Compound; Space group; Theory; net spin moment [μB/atom]
BiCaSr; No. 139; r²SCAN+rVV10; 0.00